Computed values

- LiUSiO₅ in Cc, No. 9: r2SCAN, at 0 K, by one route spontaneous polarisation 8.1 μC/cm²
- PtIn₈Bi₂ in P4/mmm, No. 123: r2SCAN volume 26.8 Å³/atom
- Rb₂K₅BH₄ in I4̄m2, No. 119: r2SCAN phonon-limited resistivity at 300 K along the best direction in r2SCAN 8.57 μΩ cm, ratio of the highest to the lowest resistivity by direction in r2SCAN 58.46, phonon-limited resistivity at 77 K by Ziman's formula in r2SCAN 2.88 μΩ cm, rise of the phonon-limited resistivity with temperature at 300 K in r2SCAN 0.341 % per K, Drude lifetime of the electrons at 300 K in r2SCAN 42.6 fs, plasma energy in r2SCAN 3.00 eV
- Na₂AlBS₄ in I4̄, No. 82: r2SCAN+rVV10 static dielectric constant 9.0
- K2TiSi4O11 in I4: r2SCAN magnetic moment 0.00 μB/atom
- ScCo3B2 in P6/mmm: r2SCAN largest atomic moment 0.54 μB, magnetisation 0.05 T, size of the spin polarisation at Fermi level 3 %, lead of parallel spins over the best other order -7.5 meV per magnetic atom
- GaRhO3 in R-3, gap: HSE06, wavelength: 589, thickness: 500: r2SCAN with independent particles and HSE06's gap spread of the onset of absorption between polarisations 0.00 eV, absorption coefficient at 589 nm 0.00 per μm, electronic permittivity by independent particles 5.67, Abbe number 14.9
- ScMgRhPt in F4̄3m, No. 216: r2SCAN calculated band gap 0.00 eV